Within a mean-field microkinetic model on optB88-vdW//rev-vdW-DF2 (worse than guessing on published processes), Co(0001) surface under thermal ALD of Co with Co(CO)3(NO), O2 and NH3 supplied in turn (doses: 10 Pa for 2 s then 100 Pa for 10 s then 100 Pa for 10 s, with 5 s purges) (remark: this model missed its lab check; the model has no sink for the precursor's carbon, so any that stays limits growth; unlimited, CVD-like growth from an endless supply of gas, with solid CoN (which is unstable to its elements at 300 °C, and so stands for an impure film) favoured) is found to have a net Co GPC at 200 °C of 200 atoms/nm², a net Co GPC at 300 °C of 27000 atoms/nm² and a net Co GPC at 400 °C of 150000 atoms/nm².

Within a mean-field microkinetic model on r2SCAN+rVV10//rev-vdW-DF2 (worse than guessing on published processes), thermal ALD of CoSi2 on Si-terminated CoSi2(111) from CoCl2, then SiH4 (doses: 10 Pa for 2 s then 100 Pa for 10 s, with 5 s purges) (remark: this model missed its lab check; growth may be false or begin too cold, as the functionals may put it too far downhill; growth from the precursor alone may be false; some by-products' volatility is assumed; saturation is unsure, as dense layers rebuild the surface; unlimited, CVD-like growth from an endless supply of gas; the amount may depend on the film's assumed reach) is found to have a net Co GPC at 300 °C of 38 atoms/nm² and a net Si GPC at 300 °C of 76 atoms/nm².